{"formula": "wurtzite AlN", "case": "Re-on-Al substitution (ReAl), charge +3, spin 1/2, about Cs symmetry, nucleus: Al with 4 N at 1.84 to 1.98 Å, 3.22 Å from the atom with the most spin, mean of 2 alike", "xc": "r2SCAN on HSE06 geometries", "aluminum-27 nuclear quadrupole coupling eQV_zz/h [MHz]": 11.0, "integrated spin magnetization in the atom's Voronoi volume [electrons]": 0.011}